DFT results

Calculations on NbV3Rh4In2 (Amm2) with r²SCAN yield an energy of mixing from V2Rh2In and Nb2Rh2In in the I4/mmm structure of 19.32 meV/atom. Calculations on NbVRh2In (I4mm) with vdW-DF-cx (remark: doubtful: it includes the strain energy of another functional's geometry) yield an energy of mixing from V2Rh2In and Nb2Rh2In in the I4/mmm structure of 17.94 meV/atom.